| formula | case | method | remark | shortest C(adsorbate)-Zn(surface) bond length [Å] | shortest Al(adsorbate)-F(surface) bond length [Å] | largest change in Al–C bond distance upon adsorption [Å] |
|---|---|---|---|---|---|---|
| AlMe3 adsorbed on fluorinated wurtzite ZnO(0001), with 5.6 bridging F per nm² | not dissociated, surface concentration 0.92E14 cm-2 | r2SCAN+rVV10 | the slab has an unscreened polarization field; at best metastable, as a reacted form is lower in r2SCAN+rVV10; a bond of the surface opens | 2.27 | 1.76 | 0.106 |